First-principles data

We ran PET-OMat-S+D3(BJ) (machine-learned potential) on ZrTiSe2H2Br2 in R3m (-0.75% biaxial strain in the (0001) plane) and found that its volume is 17.3 Å³/atom. We ran HSE06+D3 on CTe2 in Pbcn (+0.8% biaxial strain in the (001) plane) and found that its volume is 39.1 Å³/atom. When Ge1 Si1 in Cm is calculated with PET-OMat-S (machine-learned potential), the volume is 23.8 Å³/atom. We ran PET-OMat-S (machine-learned potential) on Ru2Co11NiZn2 in I4/mmm (-2% biaxial strain in the (001) plane) and found that its volume is 11.1 Å³/atom. We ran HSE06 hybrid DFT on Al5 Cu3 Ni1 Rh1 in P4mm (biaxially strained by -1% in the (100) plane) and found that its volume is 12.8 Å³/atom. We ran DFT-LDA on Hf1 O6 Sr1 Te1 in P312 and found that its volume is 14.1 Å³/atom. We ran DFT (PBEsol) on Ga1 K1 Te2 in Cccm and found that its volume is 34.8 Å³/atom. We ran r2SCAN meta-GGA on Cd1 Pb4 S4 Te1 in I4/m ([100] axis strained uniaxially by -0.5%) and found that its volume is 27.1 Å³/atom. When Mg6Si2NF in Fm-3m (+0.8% biaxial strain in the (111) plane) is calculated with HSE06 hybrid DFT, the volume is 15.7 Å³/atom. When Al2 Ru3 Si1 in Cmmm is calculated with DFT (PBEsol), the volume is 12.9 Å³/atom. We ran DFT (PBEsol) on Mg2PbO4 in C2/m and found that its volume is 12.1 Å³/atom. We ran r2SCAN meta-GGA on PbHfN2 in P4/nmm and found that its volume is 16.1 Å³/atom. When Ca1 O7 V2 Zn1 in C2 is calculated with r²SCANh, the volume is 13.1 Å³/atom. We ran DFT (PBEsol) on Ca2 O3 Y1 in P-3m1 and found that its volume is 13.4 Å³/atom. When MnRu5Si4 in P4/mmm is calculated with HSE06 hybrid DFT (remark: not the ground state), the volume is 12.6 Å³/atom. When Co1 In2 O6 Ti1 in R3 is calculated with PET-OMat-S (machine-learned potential), the volume is 11.9 Å³/atom.